formula, symmetry, case, method, remark, result
LiRh₃, "Imm2, no. 44", "(110) top surface, current along [001], single crystal with fully diffuse surfaces", r²SCAN + a Boltzmann size-effect model, not checked against measurements; its bulk resistivity comes from a calculation that missed its lab check, square-wire resistivity at 295 K (5 nm wide) 24.8 μΩ cm; square-wire resistivity at 295 K (10 nm wide) 18.2 μΩ cm; square-wire resistivity at 295 K (20 nm wide) 15.0 μΩ cm
amorphous In-Zn oxide (In:Zn = 2:1), -, "In atom (bonded to 5 O; to 6 O without the defect; 2.83 Å from the defect) at an O vacancy (charge 0; the missing O was bonded to 4 In; nearest metals In at 1.4 Å, In at 2.0 Å, In at 2.4 Å, In at 2.8 Å and Zn at 3.7 Å)", LAK on r²SCAN geometries, "such values missed their lab check, which had only other elements; a learned potential made the glass", quadrupole coupling C_Q of ¹¹⁵In -79 MHz
Si-Si bond cleavage at SiH(OH)-SiH₂ in the ring SiH(OH)(SiH₂)₅ by HF₂⁻ in aqueous solution (a-Si cluster model), -, "3 further explicit waters, etchant at 1 mol/L, associative path", LC-ωPBE-D3(BJ)/SMD//B3LYP-D4, this method missed its lab check, Gibbs energy of the product complex relative to the separated reactants (25 °C) -76.9 kJ/mol
amorphous ternary oxide containing indium and gallium in a mole ratio of 2 to 1, -, "O atom (bonded to 3 In and 1 Ga; 2.79 Å from the defect) at an O vacancy with one H 2.8 Å away (charge -1; as H on metal; the missing O was bonded to 2 In and 2 Ga; the metals nearest to the vacant site are In at 1.8 Å, Ga at 1.9 Å, In at 2.2 Å, Ga at 2.5 Å and Ga at 3.6 Å)", HSE06 on r²SCAN geometries, "such values missed their lab check; a learned potential made the glass; metals trap two of the electrons, and in HSE06 such forms are almost never as stable as charge +1; includes a lasting rearrangement of the glass", quadrupole coupling C_Q of ¹⁷O -2.80 MHz
the reaction Cu(CH3CH(CH2)CH3)* → Cu(CH3C(CH2)CH3)* + H* on Al/Cu-terminated θ-CuAl2(101), -, -, harmonic transition-state theory on rev-vdW-DF2, this method missed its lab check on barriers; a bond is so stretched that an adsorbate may be little more than its pieces, log10 of the forward rate constant in s⁻¹ (200 °C) 5.4; log10 of the forward rate constant in s⁻¹ (300 °C) 6.7; log10 of the forward rate constant in s⁻¹ (400 °C) 7.6
an extra Nb atom in amorphous Cu50Zr50, -, "relaxed from the largest voids, mean over sites", DFT (r2SCAN), not checked against measurements; a learned potential made the glass, solution energy (against bulk Nb) 1.04 eV
Ge-Si bond-breaking step in wet etching of SiGe (modeled by the GeH₂(SiH₃)-SiH₃ cluster) by liquid water, -, "6 further explicit waters, in pure water, direct path with no adduct", ωB97M-V/SMD//B3LYP-D4, "this method missed its lab check; rough, as its top isn't a saddle; ωB97M-V's barriers for Ge and SiGe are far above those from measured etch rates", gas-phase electronic part of the Gibbs energy barrier at 25 °C 221.2 kJ/mol; continuum solvation part of the Gibbs energy barrier at 25 °C -76.4 kJ/mol; zero-point part of the Gibbs energy barrier at 25 °C -2.0 kJ/mol; thermal enthalpy part of the Gibbs energy barrier at 25 °C -1.5 kJ/mol; entropic (-TΔS) part of the Gibbs energy barrier at 25 °C 49.8 kJ/mol
Pt₂Si, "I4/mmm, no. 139", "(001) cleavage, cut between atomic planes 1.49 Å apart, with Si outermost on one side and Pt on the other", r²SCAN+rVV10 on r²SCAN geometries, not checked against measurements, "relaxed work of separation (both faces together, in the 1×1 cell) 4.38 J/m²; rigid work of separation (both faces together, unrelaxed) 4.55 J/m²; peak traction (in rigid separation, estimated at r2SCAN's peak opening) 28.9 GPa"
pre-abstraction complex for Ga(C₂H₅)₃ + CF₃ → Ga(C₂H₄)(C₂H₅)₂ + CHF₃ (gas phase), -, doublet, r²SCAN-D4//ωB97X-D3(BJ), not checked against measurements, enthalpy at 298 K relative to the separated reactants -16.3 kJ/mol
Ta₂O₅ in non-crystalline form, -, "reaction Ta-O + CH3OH → Ta-OCH3 + H-O of one molecule with one Ta-O bond, at one 2.11 Å bond picked as typical, with the attacked Ta bonded to 6 O, and the leaving O to 3 Ta at angles of 104° and 127° to the bond", transition-state theory on r²SCAN+rVV10, not checked against measurements; a learned potential made the glass; other bonds change too; may be several orders of magnitude too high; the search is unsure in glasses with a metal; the attacked bond doesn't fully break; includes a lasting rearrangement of the glass; no tunnelling or back reaction, "log10 of the rate per bond in s⁻¹ (in equilibrium with the gas at 1 bar, 25 °C) -31.7"
the reaction Ru(C2H5)Cp(CO)2* + O* → Ru(cyclo[CCHCHCHCH])(C2H5)(CO)2* + OH* on Ru(10-15) precovered with 5.9 O per nm², -, 1.69 nm² cell, rev-vdW-DF2, "this method missed its lab check on clean surfaces' barriers; the barrier may be far too high, as the path may not begin at the reactant's lowest pose; the layer rearranges into a higher form than its reference, and a lower one may exist; the search may have missed a lower arrangement of the layer; the clean surface's cell may differ in width", "energy of the transition state less that on the clean surface, both relative to the gas 2.30 eV"
m-HfO₂, -, "Sn–C defect pair (Sn_Hf–C_O), on the O site with 3 Hf neighbours at a mean 2.08 Å, net spin 1 μB at charge +1 and 2 μB at charge 0", DFT (r2SCAN), one charge is never the lowest (negative U); the spin is unsure, mass-weighted displacement ΔQ between the charge states (+1/0) 6.32 amu^½ Å; largest displacement of an atom between the charge states (+1/0) 0.85 Å
zinc blende ZnS, -, "vacancy–Al defect pair (V_S–Al_Zn), in its lowest form at each charge", DD-r²SCAN, not checked against measurements, "relaxation volume (charge -1, Fermi level at the valence band top) -18.1 Å³; relaxation volume (charge -1, Fermi level at the conduction band bottom) -28.0 Å³; slope of the formation energy with tensile biaxial strain in the (001) plane (charge -1, Fermi level at the valence band top, minimum over orientations) 18 meV/%; slope of the formation energy with tensile biaxial strain in the (001) plane (charge -1, Fermi level at the valence band top, maximum over orientations) 181 meV/%; slope of the formation energy with tensile strain under uniaxial stress along [110] (charge -1, Fermi level at the valence band top, minimum over orientations) -15 meV/%; slope of the formation energy with tensile strain under uniaxial stress along [110] (charge -1, Fermi level at the valence band top, maximum over orientations) 97 meV/%"
Si vacancy with added 3 H near the interface of nitrided SiO2 on 4H-SiC(11-20), -, 2.2 Å into the 4H-SiC from interface 1, hybrid DFT (HSE06), one site in one model, net spin moment (charge state -1) 0.00 μB
"a-SiO₂ surface, OH coverage 4.1 nm⁻²", -, "reaction O-H* + O-Co(iPr-amd)* → (O)2Co* + HiPr-amd (later ligand exchange; following O-H* + Co(iPr-amd)2 → O-Co(iPr-amd)* + HiPr-amd; the grafted Co is bonded to one O of the surface; iPr-amd = N,N'-diisopropylacetamidinato), 1.45 nm² cell", HSE06-D3(BJ)//r²SCAN+rVV10, not checked against measurements; its electronic state is in doubt; one patch of a glass that a learned potential made; the initial surface has a lower form; the reference surface isn't in its lowest form, "reaction energy (to the separated products, at the best site found) 0.92 eV"
TiC, "Fm3̄m, no. 225", "interstitial N, most stable site, N takes a site of C and pushes that atom out, N next to 6 Ti, host C displaced off the lattice sites, N taken from N2 gas", DFT (r2SCAN), "not checked against measurements; the lowest interstitial has a host atom off its site, which may take a high barrier to reach; in the undisturbed crystal it would dissolve less, bind to vacancies much more strongly and perhaps move faster", solution energy (without zero-point energy) 1.13 eV; solution energy (with zero-point energy) 1.15 eV
interstitial H in amorphous In-Sn-Zn oxide (In:Sn:Zn = 1:1:1), -, mean over samples, HSE06 (relaxed in HSE06) + transition-state theory with r²SCAN prefactors, "a learned potential made the glass; the activation energy is too high, to judge by measurements on In-Ga-Zn oxides", "log10 of the defect's diffusivity in cm²/s (charge +1, at 100 °C) -19.3; log10 of the defect's diffusivity in cm²/s (charge +1, at 200 °C) -15.6; log10 of the defect's diffusivity in cm²/s (charge +1, at 300 °C) -13.2; log10 of the defect's diffusivity in cm²/s (charge +1, at 400 °C) -11.5"
"fluorine-on-oxygen substitutional defect in InGaZnO₄ (amorphous, low density, 4.75 g/cm³)", -, "at an O site originally bonded to Ga at 1.88 Å, Zn at 2.01 Å, In at 2.26 Å, In at 2.45 Å", DD-PBE0, a learned potential made the glass; not checked against measurements; one site in one model; includes a lasting rearrangement of the glass, "Fermi level, counted upwards from the conduction band minimum, at which the ion takes two electrons and parts into a neutral O vacancy and a distant ion (charge +1) 0.02 eV"
antipolar orthorhombic (Pbca) Hf0.5Zr0.5O2 with Zn on 3.12% of the cation sites and compensating vacancies on 1.56% of the O sites, -, "clamped to the polar phase's (111) plane at -2% biaxial strain, in its own lowest orientation, one quasi-random Zr16Hf15ZnO63 cell", r²SCAN+rVV10, -, effective coordination number of Zn 5.7; mean bond length of Zn 2.116 Å; effective coordination number of Hf 6.7; mean bond length of Hf 2.116 Å; effective coordination number of Zr 6.8; mean bond length of Zr 2.136 Å
amorphous ternary oxide containing indium and zinc in a mole ratio of 1 to 2, -, "Zn atom (bonded to 5 O at 1.95 to 2.46 Å), defect-free, quenched sample 3", HSE06 on r²SCAN geometries, such values missed their lab check; a learned potential made the glass, quadrupole coupling C_Q of ⁶⁷Zn 29.4 MHz
WSi₂, "I4/mmm, no. 139", "freestanding 1.14-nm-thick (110)-oriented thin film, 5 atomic layers, with 5.6 Cl atoms/nm² adsorbed in an ordered layer on the top face, 300 K, current along [1-1-1]", PBEsol + non-self-consistent spin-orbit coupling on rescaled r²SCAN geometries, not checked against measurements, ballistic conductance per width (Fermi level shifted by -0.2 eV) 6.09 G₀/nm; ballistic conductance per width (Fermi level shifted by -0.1 eV) 6.28 G₀/nm; ballistic conductance per width (Fermi level shifted by +0.1 eV) 5.69 G₀/nm; ballistic conductance per width (Fermi level shifted by +0.2 eV) 5.57 G₀/nm
am-Ga₂O₃, -, "Ga atom (neighbours O at 1.93, 1.96, 1.96, 2.01 and 2.23 Å; H at 1.64 Å; nearest metal Ga at 2.90 Å; 1.64 Å from the defect) at interstitial H (charge -1; as H on metal; nearest metals Ga at 1.6 Å, Ga at 2.0 Å, Ga at 2.7 Å, Ga at 2.9 Å and Ga at 2.9 Å)", HSE06 ΔSCF on r²SCAN geometries, "not checked against measurements; a learned potential made the glass; usually not the lowest form at this charge; without the cell's charged background, about 0.2 eV higher per unit of positive charge", core-level Ga 2p binding-energy shift (relative to its element's mean in the defect-free film) -0.61 eV
alpha-GaN, -, "Si–Mn defect pair (Si_Ga–Mn_Ga), charge 0, spin 5/2, about Cs symmetry, nucleus: N with 3 Ga at 1.90 to 1.91 Å and 1 Mn at 2.07 Å, 2.07 Å from the atom with the most spin, mean of 2 alike", PBEsol on HSE06 geometries, -, isotropic ¹⁴N hyperfine coupling a 1.24 MHz; axial ¹⁴N hyperfine coupling b (A∥ = a + 2b) 0.42 MHz; quadrupole coupling eQVzz/h of ¹⁴N -1.34 MHz; net spin on the atom (in its Voronoi cell) 0.095 electrons
interstitial N near the interface of amorphous HfO2 on amorphous InGaZn4O7, -, "0.6 Å into the amorphous HfO2 from interface 2, bonded to 3 O at charge +5, bonded to 1 Hf + 1 In + 1 O + 1 Zn at charge -1", TASK, one site in one model; includes a wider rearrangement of the stack; the defect moves or rebonds away from this site; not converged with the cell's size; its depth differs with its charge; the same calculation in HSE06 missed its lab check, transition level above valence band of amorphous InGaZn4O7 (+2/-1) 1.52 eV